Computed values

At the r2SCAN on r2SCAN+rVV10 geometries level, a surface Zr atom (bonded to 6 O, and to Br of the adsorbate; 1.7 Å below the adsorbate-free surface's top heavy atom) beside reacted HBr (split into Br (on Zr) and H (on O)) on hydroxylated monoclinic ZrO2(-111), with 4.5 bridging OH per nm² (coverage 0.75 per nm²) (remark: other products may be lower) shows a Q_Bader of Zr (ground state) of 2.61 e and a Bader charge of Zr with the core hole (hole charge included) of 2.62 e. According to HSE06 on r2SCAN geometries, an In atom (bonded to 5 O at 2.06 to 2.36 Å) in amorphous multicomponent oxide with In, Ga and Zn cations in a mole ratio of 10:1:1 (quenched, defect-free, sample ID 3) (remark: such values missed their lab check, which had only other elements; a learned potential made the glass; the sign means little, as η is near 1) has a ¹¹⁵In C_Q of 245 MHz.